{"compound": "CH3 adsorbed on clean Si(100)-(2×2), primitive cell, buckled dimers", "system": "coverage 0.85 per nm², intact", "method": "r2SCAN+rVV10", "net Bader charge on the adsorbate [e]": -0.67, "vacuum level shift on adsorption [eV]": -0.25, "magnitude of the adsorbate's Hirshfeld spin moment [μB]": 0.00}
{"compound": "amorphous InGaZnO4 of low density (5.24 g/cm³)", "system": "O atom (bonded to 2 Ga and 1 Zn; 2.66 Å from the defect) at interstitial H (charge +1; as a hydroxyl; nearest metals Zn at 2.5 Å, Zn at 2.5 Å, In at 2.8 Å, In at 2.8 Å and Ga at 2.9 Å)", "method": "HSE06 on r2SCAN geometries", "remark": "such values missed their lab check; a learned potential made the glass; includes a lasting rearrangement of the glass", "quadrupole coupling C_Q of ¹⁷O [MHz]": -6.70}
{"compound": "α-cristobalite SiO2(101) with 4.9 single silanols per nm²", "system": "C atom (in C4H10Ga; bonded to 2 H, C and Ga; one of 2 alike) of the adsorbed product of the step O-H* + GaEt3 → O-GaEt2* + C2H6, coverage 0.61 per nm²", "method": "r2SCAN on r2SCAN+rVV10 geometries", "remark": "the product may have lower forms", "Bader charge of C (ground state) [e]": -0.28, "Bader charge of C (with the core hole, counting its charge) [e]": -1.15, "adsorbate's gain of Bader electrons with the core hole (which overstates the charge transfer)": 0.11, "range of the initial-state C 1s shifts over the like atoms (highest less lowest) [eV]": 0.11}
{"compound": "bare Mo(110) surface", "system": "reaction GaMe3 → C3H8Ga* + H* (by C-H scission; GaMe3 = trimethylgallium) at a full inhibitor layer of butanethiol (bound by BuSH → C4H9S* + ½ H2; 5.9 per nm²), less one molecule per cell,, 1.54 nm² cell, gas at 10 Pa", "method": "transition-state theory on optB88-vdW//r2SCAN+rVV10", "remark": "not checked against measurements; assumes that the H is carried off; from a constrained structure, not a true saddle; other bonds change too; the top may be a constrained point on the way into the layer; with estimated vibrations", "log10 of the net rate per site in s⁻¹, ignoring competing reactions (150 °C)": -8.3, "log10 of the net rate per site in s⁻¹, ignoring competing reactions (250 °C)": -6.7, "log10 of the net rate per site in s⁻¹, ignoring competing reactions (350 °C)": -5.6}
{"compound": "neutral complex [WO2(C2H4NO2)(OH)(H2O)] in water", "system": "distorted octahedral, singlet, ligand bound by 1 O on N and 1 carbonyl O, protonated at amide N; ligand, in any protonation state: acetohydroxamate", "method": "ωB97M-V/SMD//B3LYP-D4 with no outer waters", "intrinsic atomic orbital charge on W [e]": 2.04, "intrinsic atomic orbital charge on the acetohydroxamate ligand [e]": -0.32, "mean intrinsic atomic orbital charge per oxo ligand [e]": -0.72, "intrinsic atomic orbital charge on the hydroxide ligand [e]": -0.40, "intrinsic atomic orbital charge on the water ligand [e]": 0.13, "intrinsic atomic orbital charge on the most positive H [e]": 0.436}
{"compound": "a-HfO2 (6.7 OH/nm²)", "system": "(cyclopentadienyl)tris(dimethylamido)hafnium adsorbed on a full inhibitor layer of trichloro(propyl)silane (bound by Si(nPr)Cl3 + H* → SiC3H7Cl2* + HCl; 2.5 per nm²), less one molecule per cell,, 1.19 nm² cell", "method": "ωB97M-V//r2SCAN+rVV10", "remark": "not checked against measurements; one patch of a glass that a learned potential made", "molecular adsorption energy (negative if bound) [eV]": -1.25}
{"compound": "pristine Ru(0001)", "system": "C atom (bonded to 3 H and C; one of 2 alike) of intact adsorbed SiMe3(NEt2), coverage 0.99 per nm²", "method": "r2SCAN on r2SCAN+rVV10 geometries", "remark": "the hole is probably overscreened in this small cell; a charge-transfer final state, so the main line may lie higher", "Bader charge of C (with the core hole, counting its charge) [e]": -1.09, "adsorbate's gain of Bader electrons with the core hole (which overstates the charge transfer)": 0.45}
{"compound": "isolated neutral Cl–Os diatomic system", "system": "lowest electronic state found, head-on collision, by centre-of-mass energy", "method": "scalar-relativistic LDA", "remark": "not checked against measurements", "distance of closest approach (at 300 eV) [Å]": 0.826, "distance of closest approach (at 1000 eV) [Å]": 0.594, "distance of closest approach (at 3000 eV) [Å]": 0.4204}
{"compound": "gallium mononitride", "system": "Ag substituting for Ga, net spin 3 μB at charge +1 and 2 μB at charge 0", "method": "DD-r2SCAN + one-dimensional multiphonon theory with HSE06 coupling", "remark": "such values missed their lab check badly, and real capture can be far faster", "direct multiphonon capture cross-section at 300 K (hole capture at charge 0) [cm²]": 1.6e-16}
{"compound": "monoclinic (P21/c) HfO2 with Pb on 3.12% of the cation sites and compensating vacancies on 1.56% of the O sites", "system": "stress-free, one quasi-random Hf31PbO63 cell", "method": "DFT-PBEsol", "remark": "not checked against measurements", "mean optical permittivity": 5.05}
{"compound": "β-Si3N4(0001) with NH2 and NH coverages of 6.0 and 6.0 nm⁻²", "system": "etch step (*N)2(*NH)Ge(NH2) + HF(g) → (*N)2(*NH)GeF + NH3(g) (HF replacing NH2; Ge in place of the reacting Si atom), 1.50 nm² cell", "method": "r2SCAN+rVV10", "remark": "this method missed its lab check on barriers; a higher saddle may lie on the way; the saddle covers only a later part of the step", "activation barrier (from the adsorbed state) [eV]": 0.92, "transition-state energy (relative to the separated reactants) [eV]": 0.10}
{"compound": "vitreous Al2O3", "system": "one H2 molecule, at one cell's bottleneck, in a ring of 4 Al and 4 O atoms, centred 1.73 Å from the nearest atom of the undisturbed glass, closest contact H to Al 1.83 Å", "method": "r2SCAN+rVV10", "remark": "not checked against measurements; a learned potential made the glass", "barrier to permeation (highest point of the easiest path through the glass, relative to the free gas) [eV]": 2.27, "barrier to diffusion (highest point of the easiest path through the glass, relative to the lowest site) [eV]": 2.19, "zero-point correction to the barrier to permeation [eV]": 0.26}
{"compound": "the reaction Ti(CH2)Cl3* → TiCl3* + CH2* on Al-terminated γ-TiAl(110)", "method": "harmonic transition-state theory on RPBE//rev-vdW-DF2", "remark": "may include the slab's own magnetism; the saddle has no imaginary mode on a rigid slab", "log10 of the backward rate constant in s⁻¹ (300 °C, per site at unit coverages)": 8.2}
{"compound": "gaseous SiCl3(dmae)", "system": "name: trichloro(2-dimethylaminoethoxy)silane", "method": "ωB97X-D3(BJ)", "largest Cl-Si-N angle [degrees]": 172, "smallest Cl-Si-O angle [degrees]": 105, "largest Cl-Si-O angle [degrees]": 115, "N-Si-O angle [degrees]": 68}
{"compound": "(110) surface of MgF2", "system": "reaction MgBr* + F* + SiBr4(g) → MgBr2* + SiFBr3(g) at a top Mg atom (originally bonded to 5 F), 1.58 nm² cell", "method": "r2SCAN+rVV10", "remark": "not checked against measurements; a state may be metastable", "reaction energy of the ligand's uptake [eV]": -0.23}
{"compound": "wurtzite-structure (B4) CoO(0001) with 5.7 bridging OH per nm², standing in for the native oxide of cobalt", "system": "reaction MoCl5 → MoCl4* + Cl* at a full inhibitor layer of acetylacetone (enol) (bound by Hacac + OH* → C5H7O2* + H2O; 2.8 per nm²), less one molecule per cell,, 1.40 nm² cell, gas at 10 Pa", "method": "transition-state theory on optB88-vdW//r2SCAN+rVV10", "remark": "not checked against measurements; its electronic state is in doubt; this method nearly closes the oxide's gap; with estimated vibrations", "log10 of the rate constant of the reaction from the adsorbed state in s⁻¹ (400 °C)": 5.4}
{"compound": "aluminium nitride", "system": "Ce substituting for Al, charge +1, no free-carrier scattering, averaged over directions", "method": "PBEsol (partly with r2SCAN force constants) + T-matrix and Boltzmann transport", "remark": "the same calculation in r2SCAN missed its lab check on dopants that give free carriers; the defect's scattering is probably a little low", "lattice thermal conductivity at 300 K (1e17 defects/cm³) [W/(m K)]": 309, "lattice thermal conductivity at 300 K (1e18 defects/cm³) [W/(m K)]": 290, "lattice thermal conductivity at 300 K (1e19 defects/cm³) [W/(m K)]": 225, "lattice thermal conductivity at 300 K (1e20 defects/cm³) [W/(m K)]": 100, "lattice thermal conductivity at 300 K (1e21 defects/cm³) [W/(m K)]": 24.6}
{"compound": "AlHCp adsorbed on Al-terminated RuAl(100)", "method": "RPBE//rev-vdW-DF2", "remark": "the same calculation in rev-vdW-DF2 missed its lab check", "formation energy (against Al(s), CH4(g) and H2(g)) [eV]": 6.39}